DFT results

With r2SCAN + SOC, we obtain for NaCaTaS4 (P21/m) a valence-band spin splitting Δ$_{v}$ of 0.00 meV, a valence-band spin-splitting strength α$_{v}$ of 0.00 eV Å, a conduction-band spin splitting of 0.00 meV and a linear spin-splitting coefficient of the conduction band of 0.00 eV Å. With r²SCAN, we obtain for Ba4Zn3Ga2 (C2/m) an elastic constant C$_{46}$ of -1.7 GPa.